Calculated properties

[r²SCAN] GaAl4Sb5 (Imm2): density ρ = 4.45 g/cm3, energy relative to competing phases = 2 meV per atom, cohesive energy of the solid = 3.25 eV per atom
[r²SCAN] NpSm6O12 (R-3): density ρ = 7.74 g/cm3, energy relative to competing phases = -94 meV per atom
[r²SCAN] Zr5Mg3 (Pmm2): density ρ = 4.79 g/cm3, energy relative to competing phases = 53 meV per atom, cohesive energy of the solid = 4.16 eV per atom, N(EF) = 0.77 per eV per atom
[r²SCAN] Ca4TeSe3 (R3m): density ρ = 2.92 g/cm3, energy relative to competing phases = 312 meV per atom, cohesive energy of the solid = 4.19 eV per atom